C9H10NO9Sm (space group P-1, #2) by r²SCAN+rVV10 -> distance to the next valence band 0.12 eV
AgCuGaF6 (space group C2/c, #15) by r²SCAN -> electron density of states mass 21 m_e, effective density of conduction states at 300 K 2.3e+21 per cm³, distance to the next conduction band of its spin 1.60 eV, hole mass 6.6 m_e, hole density of states mass 7.7 m_e, effective density of valence states at 300 K 5.3e+20 per cm³
Y3Pt2Sn3 (space group Cmcm, #63), Sn-119 Mossbauer data by r²SCAN -> mean isomer shift against CaSnO3 or SnO2 1.67 mm/s
C18H12Br2O2 (space group P2_1, #4) by r²SCAN+rVV10 -> distance to the next valence band 0.00 eV
Y3CuAg (space group Cmcm, #63) by r²SCAN (remark: metallic, and in good metals electrons carry most of the heat) -> bulk over shear modulus 1.88, longitudinal sound speed 4.24 km/s, transverse sound speed 2.37 km/s, mean sound speed 2.64 km/s, Debye temperature 270 K, minimum lattice thermal conductivity 0.59 W/(m K)
LaRu4Ge6 (space group I-42m) by r²SCAN -> mean Bader charge (La) 1.56 e, mean Bader charge (Ru) -0.53 e, mean Bader charge (Ge) 0.10 e
NiRhVS4 (space group Imma, #74) by r²SCAN -> electrons per atom (filled shells, S 3p) 4.6, band centre from the Fermi level (filled shells, S 3p) -3.95 eV
ordered RbYbSb0.5As0.5 (space group P4mm, #99) by r²SCAN+rVV10 -> electrons per atom (filled shells, Rb 4p) 6.0, band centre from the valence band top (filled shells, Rb 4p) -13.30 eV, electrons per atom (filled shells, Yb 5d) 1.5, electrons per atom (filled shells, Yb 4f) 13.9, band centre from the valence band top (filled shells, Yb 4f) -0.07 eV, electrons per atom (filled shells, Sb 5s) 1.5
BaSb2 (space group P21/m) by r²SCAN+rVV10 -> colour CIELAB (L*) 71, colour CIELAB (a*) 1, colour CIELAB (b*) -3, colour CIELAB (C*) 3
LiAg2NpCl8 (space group P2/m, #10) by HSE -> calculated band gap 0.09 eV
EuYSi2O7 (space group C2, #5) by r²SCAN -> electrons per atom (filled shells, Eu 5d) 1.1, band centre from the valence band top (filled shells, Eu 5d) -2.99 eV, electrons per atom (filled shells, Eu 4f) 6.2, band centre from the valence band top (filled shells, Eu 4f) -0.85 eV, electrons per atom (filled shells, Y 4d) 1.1, band centre from the valence band top (filled shells, Y 4d) -2.98 eV
CuAlCr4S8 (space group F-43m) by r²SCAN -> mean Bader basin volume (Cu) 14.0 Å³, mean Bader basin volume (Al) 5.5 Å³, mean Bader basin volume (Cr) 9.6 Å³, mean Bader basin volume (S) 23.4 Å³
BiMg2MnO6 (space group R3, #146) by HSE -> calculated band gap 0.65 eV
InCrO3 (space group Pnma) by r²SCAN+U -> elastic constant (C11) 410 GPa, elastic constant (C12) 132 GPa, elastic constant (C13) 171 GPa, elastic constant (C22) 299 GPa, elastic constant (C23) 135 GPa, elastic constant (C33) 353 GPa
Cu4Au3In (space group Pmma, #51) by r²SCAN -> interband ε2 (0.5 eV) 92, interband ε2 (0.75 eV) 50, interband ε2 (1 eV) 26, interband ε2 (1.25 eV) 16, interband ε2 (1.5 eV) 9.8, interband ε2 (2 eV) 8.0
ZnMoF6 (space group C2/m, #12) by HSE -> calculated band gap 2.22 eV